Simulation summary

Task: estimate the r2SCAN+rVV10 result for (ClO2F)2(Cl2)(ClF3)2 (P-1).
Answer: magnetic moment 0.00 μB/atom